Computed values

clean Cu(111) surface, In atom (bonded to 3 C, and to 3 Cu of the surface) of intact adsorbed InMe3, coverage = 1.14/nm2 / r2SCAN+rVV10 (remark: at best metastable, as a reacted form is lower) / In-C bond length (min): 2.21 Å / largest bond length d(In–C): 2.22 Å / d_min(In_ads–Cu_surf): 2.81 Å / d_max(In–Cu) to the surface: 2.82 Å / vertical distance above the highest heavy atom of the adsorbate-free surface: 2.4 Å
clean Rh(111) surface, In atom (in C2H6In; bonded to 2 C, and to 3 Rh of the surface) of the adsorbed product of the step InMe3 → InMe2* + Me*, coverage = 1.01/nm2 / r2SCAN+rVV10 (remark: the product may have lower forms) / In-C bond length (min): 2.18 Å / largest bond length d(In–C): 2.20 Å / d_min(In_ads–Rh_surf): 2.76 Å / d_max(In–Rh) to the surface: 2.79 Å / vertical distance above the highest heavy atom of the adsorbate-free surface: 2.3 Å
fluorinated monoclinic HfO2(-111), with 18.3 F per nm², In atom (in C2H6In; bonded to 2 C, and to 2 F of the surface) of reacted InMe3 (split into C2H6In (on F) and CH3 (on Hf)), coverage 0.76 per nm² / r2SCAN+rVV10 (remark: the surface is metastable, as it has a lower form; other products may be lower) / In-C bond length (min): 2.12 Å / largest bond length d(In–C): 2.13 Å / d_min(In_ads–F_surf): 2.26 Å / d_max(In–F) to the surface: 2.27 Å / vertical distance above the highest heavy atom of the adsorbate-free surface: 1.4 Å
Si(100)-(2×1):H with H–Si–Si–H dimers, In atom (in C2H6In; bonded to 2 C, and to Si of the surface) of the adsorbed product of the step Si-H* + InMe3 → Si-InMe2* + CH4, coverage = 0.85/nm2 / r2SCAN+rVV10 (remark: the product may have lower forms) / In-C bond length (min): 2.16 Å / largest bond length d(In–C): 2.17 Å / r(In_ads–Si_surf): 2.59 Å / vertical distance above the highest heavy atom of the adsorbate-free surface: 2.4 Å
Mo(110), with half a layer of O in threefold hollows (2×1), In atom (bonded to 3 C, and to O of the surface) of intact adsorbed InMe3, coverage 0.89 per nm² / r2SCAN+rVV10 (remark: at best metastable, as a reacted form is lower) / In-C bond length (min): 2.16 Å / largest bond length d(In–C): 2.22 Å / r(In_ads–O_surf): 2.40 Å / vertical distance above the highest heavy atom of the adsorbate-free surface: 2.3 Å
clean (10-10) surface of AlN, In atom (bonded to 3 C, and to 2 N and Al of the surface) of intact adsorbed InMe3, coverage = 1.08/nm2 / r2SCAN+rVV10 (remark: partly dissociated, with a bond stretched by over 18%; at best metastable, as a reacted form is lower) / In-C bond length (min): 2.15 Å / largest bond length d(In–C): 2.56 Å / r(In_ads–N_surf): 2.33 Å / r(In_ads–Al_surf): 2.65 Å / vertical distance above the highest heavy atom of the adsorbate-free surface: 1.6 Å